Computed values

Pnma Ni2Si(101) deposited on P6_3/mmc Li3As(0001) by r²SCAN+rVV10 with HSE06 band edges (remark: this method failed a lab check: a barrier's change between two metals on one substrate) => electron injection barrier 0.0765 eV, hole injection barrier 1.01 eV